3C-SiC (F-43m), substitutional Ni on the Si site (NiSi), 3C polytype, charge -1, spin 3/2, about Td symmetry, nucleus: Si with 4 C at 1.88 to 1.89 Å, 6.16 Å from the atom with the most spin, mean of 12 alike / r2SCAN on HSE06 geometries (remark: the isotropic part lacks core polarization) / ²⁹Si isotropic hf coupling (Axx + Ayy + Azz)/3 -0.52 MHz / A_dip(²⁹Si) (A∥ = A_iso + 2A_dip) -0.19 MHz